r2SCAN+rVV10 predicts that rhombohedral HgSbAs [No. 160] has an atomic volume of 28.7 Å^3/atom.
HSE06+D3 gives alpha-CrCdO₄ a magnetic moment of 0.00 μB per atom.
r²SCAN gives orthorhombic V₃Si₂O₈ [No. 64] a crystal density of 4.30 g/cm^3, an energy above the lowest-energy combination of other phases of 15 meV/atom and a cohesive energy Ec of 6.30 eV atom⁻¹.
r²SCAN gives triclinic VZn₂BiO₆ [No. 2] a G-modulus of 34 GPa and an E-modulus of 89 GPa.
r2SCAN+U predicts that orthorhombic VRb₂O₃ [No. 64] has a bulk modulus B0 of 36 GPa.
r2SCAN's bands fitted to HSE06's (with spin-orbit coupling) gives Mg4TiN4 [P-1] an electronic band gap used (HSE06 hybrid functional, spin-orbit effects included) of 2.78 eV.
As measured, ZnTe (F-43m) has a refractive index of 2.72 (zincblende, at 2870 nm). r2SCANh, of the electrons alone, at long wavelengths gives cubic ZnTe [No. 216] an optical anisotropy Δn of 0.000 and an index of refraction (n) of 2.716.
r²SCAN gives tetragonal RuUSb₂ [No. 129] a magnetic moment of 0.00 μB per atom.
r2SCAN+rVV10 predicts that Zn5Te4Se [Imm2] has a lattice thermal conductivity κa at 300 K from r2SCAN BTE calculations of 12.16 W m-1 K-1, a lattice thermal cond. κ_latt ∥ b (T = 300 K, r2SCAN, Boltzmann eq.) of 10.32 W m-1 K-1, a c-axis phonon thermal conductivity κph at T = 300 K (Boltzmann transport equation, r²SCAN meta-GGA) of 11.35 W m-1 K-1, a Λ50 at 300 K (phonon BTE, r2SCAN) of 193.8 nm, a directionally averaged lattice thermal conductivity κl at 300 K for a monoisotopic composition (Peierls–Boltzmann equation, r2SCAN) of 11.59 W m-1 K-1 and a Γ_4ph/Γ_total of heat-carrying phonons at 300 K (r2SCAN, BTE) of 15.3 %.
r2SCAN+rVV10 predicts that orthorhombic ScSbTe₃ [No. 62] has a bulk modulus B0 of 28 GPa.
r2SCAN+rVV10 predicts that a (121) slab of tetragonal In₂TeSe₄ [No. 87] has a specific surface energy of 0.43 J/m².
r2SCAN+rVV10 predicts that orthorhombic ZrGeTe₄ [No. 36] has a lattice thermal conductivity κa at 300 K from r2SCAN BTE calculations of 7.42 W m-1 K-1, a lattice thermal cond. κ_latt ∥ b (T = 300 K, r2SCAN, Boltzmann eq.) of 1.03 W m-1 K-1, a c-axis phonon thermal conductivity κph at T = 300 K (Boltzmann transport equation, r²SCAN meta-GGA) of 2.69 W m-1 K-1, a Λ50 at 300 K (phonon BTE, r2SCAN) of 50.7 nm, a directionally averaged lattice thermal conductivity κl at 300 K for a monoisotopic composition (Peierls–Boltzmann equation, r2SCAN) of 3.79 W m-1 K-1 and a Γ_4ph/Γ_total of heat-carrying phonons at 300 K (r2SCAN, BTE) of 5.0 %.
HSE06 with independent particles predicts that wurtz-stannite ZnCu₂SiS₄ has an independent-particle optical dielectric constant from the HSE06 band structure of 5.78 and an α_HSE06(248 nm) of 54.32 per μm.
r2SCAN+rVV10 gives orthorhombic GaScO₃ [No. 33] (remark: without LO-TO splitting) a top zone-centre optical mode of 790 1/cm.
r²SCAN gives orthorhombic Au₃Pd₂Ca [No. 65] a crystal density of 13.21 g/cm^3, an energy above the lowest-energy combination of other phases of 61 meV/atom, a cohesive energy Ec of 3.85 eV atom⁻¹ and a Fermi-level density of states of 0.31 per eV per atom.
HSE06+D3 predicts that LiTlTe [P4/nmm] has a calculated E_gap of 1.19 eV.